First-principles data

Within PBE, TlAlO2 (Fd-3m) is found to have a mass per unit volume of 6.62 g/cm^3, an energy above the lowest-energy combination of other phases of 29 meV/atom and an E_coh per atom of 4.98 eV per atom.

Within r²SCAN, RuSi4P4 (Cc) is found to have a mass per unit volume of 3.67 g/cm^3, an energy above the lowest-energy combination of other phases of 99 meV/atom and an E_coh per atom of 4.59 eV per atom.

Within r2SCAN+rVV10, spinel mercury chromium selenide is found to have a mass per unit volume of 6.59 g/cm^3, an energy above the lowest-energy combination of other phases of -27 meV/atom, an E_coh per atom of 3.42 eV per atom and an electronic density of states at the Fermi level N(E_F) of 0.00 per eV per atom.

Sr2FeInO5 (No. 46) was studied in r2SCAN+U, where its mass per unit volume equals 5.53 g/cm^3 and its energy above the lowest-energy combination of other phases equals 53 meV/atom.